First-principles data

Calculations on PdBe$_3$ [P6$_3$/mmc, #194] with DFT-PBE yield a magnetic moment per atom of 0.0 μB/atom.

With DFT (r2SCAN), we obtain for HgB$_2$Te$_4$ [I$\bar{4}$, #82] a magnetic moment per atom of 0.0 μB/atom.

Calculations on BaGa$_2$SiSe$_6$ [P1, #1] with DFT (r2SCAN) yield a magnetic moment per atom of 0.0 μB/atom.

With hybrid DFT (HSE06), we obtain for Li$_2$SrGe [Pmmn, #59] a magnetic moment per atom of 0.0 μB/atom.